Within N12-SX, a sheet of TeP2O6F2 (space group P-3) (1 layer) is found to have an ionization energy of 8.24 eV.

The (100) surface of Na3Tl2Br5 (space group C2/m) (6.3 Å film) was studied in HSE, where its ionization energy equals 6.92 eV.

Within revTPSS, the (110) surface of pyrite-type MgTe2 (space group Pa-3) (9.9 Å film) is found to have an ionization energy of 5.05 eV.

a K₂HgSeTe(0 1 0) slab (space group P2₁/m) (d_slab = 9.1 Å) was studied in r2SCAN+D3(BJ)-ATM, where its ionization energy equals 4.76 eV.

a Ca₃STe₂(112̄0) slab (space group P3̄m1) (d_slab = 8.6 Å) was studied in SCAN+rVV10, where its ionization energy equals 4.70 eV.

Within WC, the (100) surface of BeCdSe2 (space group Pmn21) (7.8 Å film) is found to have an ionization energy of 5.97 eV.

an anticotunnite lithia(0 1 0) slab (d_slab = 6.2 Å) was studied in r2SCAN+rVV10, where its ionization energy equals 4.07 eV.

an ordered Hg₀.₂₅Zn₀.₇₅Te(0 1 0) slab (space group Cm) (d_slab = 4.4 Å) was studied in r²SCAN, where its ionization energy equals 5.51 eV.

Within GGA-PBEsol, a CuBiSF₂(1 0 0) slab (space group Cmcm) (d_slab = 7.7 Å) is found to have an ionization energy of 5.65 eV.

an AgBi₂Se₃Cl(0 1 0) slab (space group P2₁/m) (d_slab = 10.2 Å) was studied in MS1, where its ionization energy equals 5.16 eV.

Within SOGGA, an ordered Mg₀.₄Hg₀.₂Zn₀.₄Te(1 0 0) slab (space group Imm2) (d_slab = 8.9 Å) is found to have an ionization energy of 5.32 eV.

Within r²SCAN, a Sr₂CoCuP₂(112̄0) slab (space group P6̄m2) (d_slab = 3.9 Å) is found to have an ionization energy of 3.38 eV.

A sheet of Li2PdBr6 (space group P-31m) (3 layers) was studied in HSE06+D3, where its ionization energy equals 7.84 eV.

a wurtzite magnesium sulphide(112̄0) slab (space group P6₃mc) (d_slab = 18.1 Å) was studied in r²SCAN, where its ionization energy equals 6.76 eV.

Within r2SCAN+D3(BJ), a Cs₅H₄Br(1 1 0) slab (space group C2/m) (d_slab = 13.0 Å) is found to have an ionization energy of 3.09 eV.

The (100) surface of YInO3 (space group Pnma) (8.7 Å film) was studied in r²SCAN, where its ionization energy equals 5.99 eV.

an ordered PbS₀.₅Te₀.₅(112̄0) slab (space group R3m) (d_slab = 8.5 Å) was studied in GGA-PBEsol, where its ionization energy equals 4.71 eV.

Within PBEsol+D3, an ordered Mg₀.₅Hg₀.₅S(0 1 0) slab (space group Cm) (d_slab = 4.1 Å) is found to have an ionization energy of 6.19 eV.

Within r²SCAN, the (100) surface of BaZnO2 (space group Pna21) (12.6 Å film) is found to have an ionization energy of 2.85 eV.

Within optB88-vdW, an In₂GaP₂Sb(0 1 0) slab (space group Cm) (d_slab = 8.4 Å) is found to have an ionization energy of 5.10 eV.

A sheet of ScSeCl (space group Pmmn) (2 layers) was studied in r²SCAN, where its ionization energy equals 6.34 eV.

Within EV93, an AgCdInS₃(0 1 0) slab (space group Cm) (d_slab = 4.1 Å) is found to have an ionization energy of 5.27 eV.

Within GAM, an AgZnPS₄(1 0 0) slab (space group I4̄) (d_slab = 14.2 Å) is found to have an ionization energy of 6.18 eV.

an ordered K₂Mg₀.₅Cd₀.₅Sn(112̄0) slab (space group P6̄m2) (d_slab = 5.2 Å) was studied in HSE12s, where its ionization energy equals 2.58 eV.

Within HLE17, a SrHgO₂(112̄0) slab (space group R3̄m) (d_slab = 11.5 Å) is found to have an ionization energy of 5.65 eV.

a Rb₂TiCl₄Br₂(1 0 1) slab (space group I4/mmm) (d_slab = 11.7 Å) was studied in MGGAC, where its ionization energy equals 7.09 eV.

Within r2SCAN+rVV10, an atomically thin sheet of H₂P₂ZrO₆ is found to have an ionization energy of 6.91 eV.

Within TM, the (010) surface of LaO2 (space group Amm2) (7.4 Å film) is found to have an ionization energy of 3.92 eV.

Within r2SCAN+rVV10, a (0 1 0) slab of zinc metatitanate (ZnTiO₃) (space group Cmc2₁) (d_slab = 20.5 Å) is found to have an ionization energy of 6.51 eV.

Within PBEsol+D3(BJ), a SrCaNI(112̄0) slab (space group R3̄m) (d_slab = 9.6 Å) is found to have an ionization energy of 2.95 eV.

Within HSE06+D3(BJ), an atomically thin sheet of palladium tetrafluoride (PdF₄) (space group Cmce) (number of layers: 3) is found to have an ionization energy of 10.73 eV.

As measured, CuSbS2 (Pnma) has an ionisation energy of 4.98 eV (XPS). The (001) surface of CuSbS2 (space group C2/c) (5.3 Å film) was studied in LDA, where its ionization energy equals 4.91 eV.